| Compound | Space group | Case | Theory | Remark | Result |
|---|---|---|---|---|---|
| monoclinic HfO2 | - | H_i–Ca_Hf center, charge -1, atom: O with 3 Hf at 2.09 to 2.20 Å and 1 Ca at 2.29 Å, 2.3 Å from the defect | HSE06 ΔSCF on r²SCAN geometries | such values missed their lab check | O 1s binding energy shift with respect to the corresponding site in the pristine bulk -0.68 eV; O 1s core-level shift with respect to the site-averaged pristine bulk value -0.42 eV |
| LiTaO3 | R3c | LiNbO3-type structure, in biaxial tension in (0001), equal strains in the plane, free along its normal | DFT-r2SCAN | past the first instability in r2SCAN | ρv² of the softest acoustic branch as q → 0 (ε_biaxial = 8%) -151.3 GPa |
| AlN(0001) with 75% of the surface Al atoms terminated by OH and 25% by H2O, after adsorption of 2.0 HCl/nm² | - | 1.00 nm² cell | r²SCAN+rVV10 | a rebuilt layer, which a real surface needn't reach; the polar slab has an unscreened field; the starting surface has a lower form | mean net atomic charge (Bader) of added Cl with 1 Al neighbors -0.84 e; d(Cl-Al), mean for added Cl bonded to 1 Al 2.120 Å |
| SiH3(NiPr2) adsorbed on a free monolayer of h-BN | - | coverage 0.74 per nm², intact | r²SCAN+rVV10 | - | sum of the net atomic Bader charges over the adsorbate -0.01 e; vacuum level shift upon adsorption 0.33 eV |
| gaseous HfCp(NH2) | - | name: amido(cyclopentadienyl)hafnium | G0W0@ωB97X-D3(BJ)//ωB97X-D3(BJ) | not checked against measurements; spin-contaminated | EB of occupied level 13 (numbered from the HOMO, degenerate levels grouped) 25.3 eV; EB of occupied level 14 (numbered from the HOMO, degenerate levels grouped) 27.1 eV |
| epitaxial Al0.25Ga0.75N constrained to the in-plane lattice of its GaN(0001) substrate | - | N atom (bonded to 1 Al at 1.90 Å and 3 Ga at 1.95 to 1.96 Å; 3.2 Å from the defect's centre; 1.0 Å into the Al0.25Ga0.75N from the interface at the Ga face (0001) of GaN) at an N vacancy (charge 0; spin moment 1 μB; 1.0 Å into the Al0.25Ga0.75N from the interface at the Ga face (0001) of GaN) in a stack | DFT-HSE06 | one small model of the interface; the alloy is an ordered stand-in | ground-state IAO charge of N -0.90 e |
| bare Co(0001) slab | - | Ru atom (bonded to 7 C, and to Co of the surface) of intact adsorbed tricarbonyl(1,3-cyclohexadiene)ruthenium, coverage 1.19 per nm² | r²SCAN+rVV10 | - | smallest bond length d(Ru–C) 1.98 Å; length of the longest ruthenium–carbon bond 2.26 Å; distance from adsorbate Ru to the bonded surface Co atom 2.57 Å; height relative to the topmost heavy atom of the surface before adsorption 2.2 Å |
| interstitial H near the interface of amorphous La2O3 on amorphous HfO2 | - | 0.1 Å into the amorphous La2O3 from interface 1, bonded to 1 O at charge +1, bonded to 1 Hf + 2 La at charge -1 | HISS | one site in one model; the H stays a proton, with its electrons on the stack's own atoms; the same calculation in HSE06 missed its lab check | effective U for charge state 0 -2.38 eV |
| clean copper (111) surface | - | reaction Cl* + SiH3* → SiH3Cl (ligand's removal by a reducing agent's fragment; following SiH3Cl → SiH3* + Cl*; the grafted Si is bonded to three Cu of the surface), 0.88 nm² cell | transition-state theory on rev-vdW-DF2//r²SCAN+rVV10 | not checked against measurements; a lower path may exist | common logarithm of the reaction rate constant over the barrier (s⁻¹) at T = 100 °C 0.1; common logarithm of the reaction rate constant over the barrier (s⁻¹) at T = 200 °C 2.6; common logarithm of the reaction rate constant over the barrier (s⁻¹) at T = 300 °C 4.2; common logarithm of the reaction rate constant over the barrier (s⁻¹) at T = 400 °C 5.4 |
| Ta | P42/mnm | point defect Rh_Ta, the lowest of the inequivalent sites | optB86b-vdW on r²SCAN geometries | not checked against measurements | Rh defect formation energy (reference: elemental bulk Rh) -1.36 eV |
| ZnTe | F-43m | Sn on Zn's site, neutral, Sn relaxed off the site, like an interstitial beside a vacancy | PBEsol (partly with r²SCAN force constants) + T-matrix and Boltzmann transport | the same calculation in r2SCAN missed its lab check | phonon thermal conductivity at 300 K and a defect density of 1 × 10¹⁷ cm⁻³ 21.5 W/mK; κph (T = 300 K, n_def = 1 × 10¹⁸ cm⁻³) 20.8 W/mK; lattice thermal conductivity κl (300 K, 1e19 defects/cm³) 16.5 W/mK; kph (300 K, defect conc. 1e20 cm⁻³) 8.11 W/mK; κL at 300 K with 1 × 10²¹ defects/cm³ 2.97 W/mK |
| amorphous mixed oxide of indium, gallium and zinc in the atomic proportions 1:3:6 | - | O atom (neighbours Ga at 1.86 Å (which has 4 O), Ga at 1.88 Å (4 O), Zn at 2.02 Å (4 O), Zn at 2.18 Å (4 O); H at 2.25 Å; 2.25 Å from the defect) at interstitial H (charge -1; as H on metal; nearest metals Zn at 1.7 Å, Ga at 1.9 Å, Zn at 2.1 Å, Ga at 2.4 Å and Zn at 2.9 Å) | HSE06 ΔSCF on r²SCAN geometries | not checked against measurements; a learned potential made the glass; usually not the lowest form at this charge; without the cell's charged background, about 0.2 eV higher per unit of positive charge | O 1s core-level shift (CLS) from the mean O binding energy in the pristine film 0.74 eV |
| A-La2O3 | - | H_i–Al_La center, charge 0, spin 1/2, about C1 symmetry, nucleus: La with 7 O at 2.33 to 2.92 Å, 3.74 Å from the atom with the most spin | PBEsol on HSE06 geometries | this charge is never the stable one; the cell is far too small for this state; the isotropic part lacks core polarization | A_iso(¹³⁹La) 56.5 MHz; anisotropic ¹³⁹La hyperfine coupling constant b (A∥ = a + 2b) 5.95 MHz |
| wurtzite GaN | - | point defect Ir_i, charge +2, spin 1/2, about Cs symmetry, nucleus: Ga with 4 N at 1.92 to 1.96 Å, 5.45 Å from the atom with the most spin | r²SCAN on HSE06 geometries | this charge is never the stable one; the isotropic part lacks core polarization; in a test radical the isotropic part was over 25% off the all-electron value | Fermi contact term for ⁶⁹Ga 5.34 MHz; ⁶⁹Ga anisotropic hyperfine parameter b (A∥ = a + 2b) 2.44 MHz |
| isolated Pb adatom on Rh(110) | - | - | transition-state theory on r²SCAN+rVV10 with PBEsol's prefactor | this method missed its lab check on barriers; the slab's magnetism may be an artefact | surface-diffusion hop rate per path, second-lowest-barrier direction, 25 °C 3.7e-07 s⁻¹; surface-diffusion hop rate per path, second-lowest-barrier direction, 100 °C 0.0020 s⁻¹; surface-diffusion hop rate per path, second-lowest-barrier direction, 250 °C 36 s⁻¹; surface-diffusion hop rate per path, second-lowest-barrier direction, 400 °C 8200 s⁻¹ |
| the reaction SiHCl3* → SiCl3* + H* on Si-terminated Mo3Si(110) precovered with 14.8 F per nm² | - | 1.35 nm² cell | harmonic transition-state theory on rev-vdW-DF2 | this method missed its lab check on clean surfaces' barriers; the surface itself rearranges; the layer rearranges into a higher form than its reference, and a lower one may exist; the layer rearranges into a lower form than its reference; the layer has a lower arrangement that the search missed; counts from the reactant's rearranged layer; the top may be too high, as its layer is in a higher form than the reactant's; may include a further rebuilding of the surface; the barrier may be too low, as DFT didn't follow the whole path | common logarithm of the rate constant of the back reaction in s⁻¹ per site, at 300 °C and unit coverages 0.5 |
| clean β-Ga2O3(010) surface | - | etch step *OH + *OH → *O + H2O(g) (H2O forming from OH and a neighbouring OH; once the site has reacted with 2 HCl), 1.37 nm² cell | HSE06-D3(BJ)//r²SCAN+rVV10 | the initial surface may have a lower form; the surface is metastable, as it has a lower form | calculated thin-slab bandgap (before the etch step, surface states included) 3.04 eV; highest occupied level of the slab relative to the vacuum level before reaction -6.97 eV; slab LUMO energy vs. vacuum before the reaction step -3.92 eV |
| sapphire (Al2O3) | - | point defect Rh_Al, charge +2, spin 1, about C1 symmetry, nucleus: O with 4 Al at 1.85 to 2.02 Å, 3.48 Å from the atom with the most spin, mean of 2 alike | r²SCAN on HSE06 geometries | in a test radical the isotropic part was over 25% off the all-electron value | ¹⁷O hyperfine coupling (Axx + Ayy + Azz)/3 -2.58 MHz; A_dip(¹⁷O) (A∥ = A_iso + 2A_dip) -2.49 MHz |
| Ge(SiH3)3-SiH3 + HF2⁻ + NH4⁺ reaction (aqueous, Ge-Si cleavage, SiGe cluster model) | - | 3 further explicit waters, etchant at 1 mol/L, its parts already together, direct path with no adduct | ωB97M-V/SMD//B3LYP-D4 | this method missed its lab check; ωB97M-V's barriers for Ge and SiGe are far above those from measured etch rates | gas-phase electronic energy component of the Gibbs free energy of activation at 25 °C 143.2 kJ mol⁻¹; continuum solvation contribution to the Gibbs energy of activation at 25 °C -9.0 kJ mol⁻¹; zero-point energy contribution to the Gibbs free energy of activation at 25 °C -4.7 kJ mol⁻¹; thermal enthalpy contribution to ΔG‡ at 25 °C 2.0 kJ mol⁻¹; −TΔ‡S (25 °C) 51.8 kJ mol⁻¹ |
| IrSi | Pnma | copper diffusion by exchange with a vacancy, on Ir's site, paired with a vacancy of Ir, axes b < a < c | RPBE on r²SCAN geometries | not checked against measurements; an upper bound; activation energies built on it missed their lab check | diffusion barrier along [010] 2.81 eV; upper bound on the 3D migration barrier 2.88 eV; energy of the highest solute–vacancy exchange transition state above the lowest-energy solute–vacancy pair 2.24 eV |
| PtAl2 | Fm-3m | silver diffusion by exchange with a vacancy, on Al's site, paired with a vacancy of Al | RPBE on r²SCAN geometries | not checked against measurements; activation energies built on it missed their lab check | barrier to long-range 3D migration 0.89 eV; energy of the highest solute–vacancy exchange transition state above the lowest-energy solute–vacancy pair 0.48 eV |
| Ti3SiC2 | P63/mmc | vanadium diffusion by exchange with a vacancy, on Si's site, paired with a vacancy of Si | PBEsol on r²SCAN geometries | not checked against measurements; activation energies built on it missed their lab check | in-plane migration barrier, (001) plane 0.90 eV; energy of the highest solute–vacancy exchange transition state above the lowest-energy solute–vacancy pair 0.90 eV |
| F⁻-induced Ge-Si bond rupture with NH4⁺ present in the GeH(SiH3)(OH)-SiH3 cluster model of SiGe in aqueous media | - | 3 further explicit waters, etchant at 1 mol/L, its parts already together, direct path with no adduct | ωB97M-V/C-PCM//B3LYP-D4 | this method missed its lab check | ΔG(separated reactants → reactant complex) at 25 °C 24.8 kJ mol⁻¹; Gibbs free energy change from the separated reactants to the bond-cleaved intermediate bearing a new group on the central atom at 25 °C 130.2 kJ mol⁻¹; relative free energy of the second transition structure (H transfer) at 25 °C, with the sum of the isolated reactants set to zero 131.6 kJ mol⁻¹; ΔG of the product complex vs. separated reactants (25 °C) 7.5 kJ mol⁻¹ |
| reaction SiN(CH3)2* → N(CH3)2* + Si* on Ru/Si-terminated CsCl-type RuSi(110) precovered with 14.4 Si per nm² | - | 0.97 nm² cell | RPBE//rev-vdW-DF2 | the surface itself rearranges; an adsorbed state may be short-lived | reverse barrier referenced to the products adsorbed separately 0.91 eV |
| clean palladium (111) surface | - | reaction SiH2Cl2 → SiH2Cl* + Cl* (dissociative adsorption), 1.05 nm² cell | RPBE//r²SCAN+rVV10 | not checked against measurements; its electronic state is in doubt; other bonds change too | product energy referenced to the separated reactants -0.59 eV |
| monoclinic ZrO2 | P21/c | Cl on O's site next to a vacancy of Zr, charge -1, on the O site with 3 Zr at 2.05 to 2.16 Å, atom: Zr with 6 O at 1.94 to 2.26 Å and 1 Cl at 2.94 Å, 2.3 Å from the defect | PBEsol ΔSCF on r²SCAN geometries | such values missed their lab check, which had only other elements | EB(Zr 3d) − EB(Zr 3d, perfect crystal) -0.28 eV |
| reactant complex of the gas-phase reaction Ru(acac)2(CO) + C6H5OH → RuH(OC6H5)(acac)2(CO) | - | singlet; second reactant: a molecular model of a phenolic hydroxyl; surface modeled: an oxidised carbon mask, or a resist; acac: acetylacetonate | ωB97X-D3(BJ) | - | S − S(separated reactants) at 298 K and 1 bar -181.7 J/(mol K); Hirshfeld group charge Q of the atoms originating from the first reactant -0.16 e |
| NbF4 + GeH3F abstraction channel of the gas-phase NbF5 + GeH3 reaction | - | - | transition-state theory with Eckart tunneling on ωB97M-V//ωB97X-D3(BJ) | not checked against measurements | log₁₀ reaction probability per collision (100 °C, high-pressure limit) -6.5; log₁₀ reaction probability per collision (200 °C, high-pressure limit) -6.0; log₁₀ reaction probability per collision (300 °C, high-pressure limit) -5.6; log₁₀ reaction probability per collision (400 °C, high-pressure limit) -5.4 |
| reaction Ru(dmpd)2* → Ru(CH3C(CH2)CHC(CH2)CH2)(dmpd)* + H* on Ru(10-15) precovered with 5.9 O per nm² | - | 1.69 nm² cell, dmpd: 2,4-dimethylpentadienyl | rev-vdW-DF2 | this method missed its lab check on clean surfaces' barriers; the layer rearranges into a higher form than its reference, and a lower one may exist; the search may have missed a lower arrangement of the layer; it binds differently on the clean surface | difference in gas-referenced transition-state energy between the covered and clean surfaces (covered − clean) 1.76 eV |
| bare CoSi2(111), ending in a Si-Co-Si trilayer | - | ordered monolayer of the thiol C18H38S (R-SH → RS* + ½ H2, R = octadecyl) | BEEF-vdW on rev-vdW-DF2 geometries | this kind of calculation missed its lab check | coverage Γ of lowest E per molecule (tested at 3.28, 4.1 and 5.47) 3.28 molecules/nm² |
| near-interface Ga_Hf in an a-HfO2/a-InGaZn4O7 stack | - | 2.1 Å into the amorphous HfO2 from interface 2, at a site bonded to 8 O | DFT-r2SCAN | one site in one model; a metastable level in HSE06; involves a charge at which the stack's own anions bond to each other; the same calculation in HSE06 missed its lab check | +1/0 trap level above the valence band edge of amorphous InGaZn4O7 1.26 eV |
| reaction Ni(iPr-dad)2* → Ni(iPr-dad)* + iPr-dad* on Ni/Si-terminated NiSi(111) precovered with 3.9 Cl per nm² | - | 1.54 nm² cell, iPr-dad: 1,4-diisopropyl-1,4-diazabutadiene | rev-vdW-DF2 | the search may have missed a lower arrangement of the layer | length of the breaking Ni-N bond in the transition state 2.91 Å; ν_imag of the transition state (magnitude, slab frozen) 91 cm⁻¹; Q_ads^TS (Bader, net) 0.76 e; zero-point energy correction to the forward activation energy -0.08 eV |